First-principles data

ZnMn2WN4 (I-42m), temperature: 300 by Boltzmann equation in the hybrid HSE06 → average phonon linewidth as a percentage of frequency at 300 K from a BTE calculation at the HSE06 level 0.71 %, off-diagonal share of the lattice thermal conductivity at 300 K in an HSE06 BTE calculation 0.45 %
MnPdPt$_{2}$O$_{6}$ (Cmmm, No. 65), temperature: 300 by Boltzmann equation in the hybrid HSE06 → average phonon linewidth as a percentage of frequency at 300 K from a BTE calculation at the HSE06 level 0.90 %, off-diagonal share of the lattice thermal conductivity at 300 K in an HSE06 BTE calculation 0.61 %